Relaxed structures from a DFT study of these cases:
- the reaction Zr(OiPr)2* + iPrOH(g) → Zr(OiPr)3* + H* (on O) at a top Zr atom (originally bonded to 6 O) on bare monoclinic ZrO2(-111)
- a top Zr atom (originally bonded to 6 O) carrying 2 OiPr (the surface has 2 H on its O atoms) on bare monoclinic ZrO2(-111)
- a top Zr atom (originally bonded to 6 O) carrying 3 OiPr (the surface has 3 H on its O atoms) on bare monoclinic ZrO2(-111)

They can include metastable forms and reference structures, such as a clean host or a free molecule. Learned potentials proposed many of the starting structures, and made any amorphous part.

A slab (C9H24O75Zr36), relaxed in r2SCAN+rVV10 with the first 36 atoms held:
144
Lattice="11.9703 0 0 -4.9808 11.1149 0 0 0 27.5" pbc="T T F"
O 8.003 3.232 6
O 2.352 6.937 6
O -3.298 10.642 6
O 10.682 0.442 6.446
O 5.031 4.147 6.446
O -0.619 7.852 6.446
O 4.436 0.532 6.537
O -1.214 4.237 6.537
O 5.106 7.942 6.537
O 8.232 0.659 6.926
Zr 9.528 2.347 6.899
O 2.582 4.364 6.926
Zr 3.877 6.052 6.899
O -3.069 8.069 6.926
Zr -1.773 9.757 6.899
O 1.8 2.027 7.142
O 8.12 5.732 7.142
O 2.47 9.437 7.142
Zr 3.832 2.599 7.155
Zr -1.819 6.304 7.155
Zr 4.501 10.009 7.155
Zr 6.307 0.128 7.431
Zr 0.589 0.353 7.428
Zr 0.657 3.833 7.431
Zr 6.909 4.058 7.428
Zr 6.976 7.538 7.431
Zr 1.258 7.763 7.428
O 5.876 2.143 7.948
O 0.226 5.848 7.948
O 6.546 9.553 7.948
O -0.562 2.257 8.149
O 5.758 5.962 8.149
O 0.108 9.667 8.149
O 8.593 3.098 8.498
O 2.943 6.803 8.498
O -2.708 10.508 8.498
O 3.763 2.968 9.128
O -1.878 6.652 9.128
O 4.444 10.385 9.139
O 6.7 0.217 9.512
O 1.045 3.909 9.511
O 7.358 7.626 9.51
O 0.248 0.318 9.72
O 6.559 4.016 9.746
O 0.908 7.719 9.736
Zr 5.561 2.078 10.039
Zr 6.2 9.475 10.035
Zr -0.095 5.772 10.061
O 4.249 0.471 10.159
O -1.375 4.156 10.235
O 4.913 7.88 10.193
Zr -0.278 2.295 10.271
Zr 6.026 6.015 10.328
Zr 0.4 9.712 10.279
Zr 8.619 3.592 10.533
Zr 2.946 7.299 10.515
Zr -2.673 11.028 10.496
O 9.769 1.724 10.632
O 4.092 5.421 10.609
O -1.552 9.145 10.616
Zr -2.848 7.557 10.718
Zr 8.437 0.147 10.788
Zr 2.783 3.86 10.771
O 1.73 1.903 11.107
O 8.093 5.597 11.068
O 2.458 9.307 11.069
O 7.33 1.997 11.288
O 1.643 5.686 11.309
O -4.001 9.415 11.274
O 4.483 2.862 11.61
O -1.124 6.63 11.624
O 5.245 10.345 11.651
O 0.463 10.298 12.284
O 6.08 6.571 12.361
O -0.317 2.659 12.488
O 3.299 7.341 12.614
O -2.363 11.065 12.633
O 8.979 3.72 12.694
H 10.902 2.076 12.781
O -3.197 7.474 12.801
O 8.121 0.075 12.887
O 2.405 3.741 12.889
Zr 7.795 5.501 13.24
Zr 1.557 1.759 13.331
O 6.513 3.916 13.293
Zr 2.131 9.251 13.331
O 0.854 7.604 13.398
Zr -3.618 9.442 13.357
Zr 7.776 2.125 13.495
Zr 2.045 5.797 13.532
Zr 4.565 3.278 13.552
Zr -1.128 7.059 13.588
Zr 5.245 10.666 13.619
O 0.299 0.125 13.654
Zr 4.937 7.248 13.945
Zr -0.464 10.967 13.893
O 5.845 1.559 13.951
O 9.873 1.568 14
O 0.087 5.236 13.97
O 4.134 5.217 14.034
O 6.465 8.86 13.953
O -1.729 9.078 14.235
O 3.37 1.7 14.32
O -2.401 5.624 14.331
O 3.995 9.183 14.326
Zr -1.388 3.744 14.442
O 1.017 10.005 14.799
O 6.626 6.28 14.942
O 0.538 2.503 15.042
O 8.344 3.227 15.236
O 2.871 6.86 15.224
H 6.42 5.541 15.525
H 2.41 7.59 15.655
H 6.833 1.072 16.14
H 11.573 0.151 16.195
H -0.724 6.266 16.188
H 2.129 0.509 16.308
H 8.566 0.752 16.282
O -1.196 4.277 16.328
C 0.603 2.063 16.415
H 5.964 3.479 16.424
H 10.477 1.523 16.484
H 2.767 2.129 16.621
C 8.026 2.844 16.575
C 11.444 1.095 16.737
C 7.742 1.348 16.681
C 1.935 1.458 16.82
H 8.89 6.063 16.867
H 0.446 2.957 17.019
C -1.004 5.515 16.958
C 6.831 3.642 17.077
H 7.065 4.706 17.122
H 8.895 3.095 17.195
H 1.076 5.145 17.412
C -2.29 5.988 17.615
H 7.608 1.056 17.725
H 11.444 0.868 17.805
H 1.899 1.249 17.892
C 0.161 5.437 17.932
H 6.545 3.325 18.083
H -2.151 6.968 18.077
H 9.374 5.28 18.391
H 0.332 6.407 18.404
H -0.049 4.703 18.715
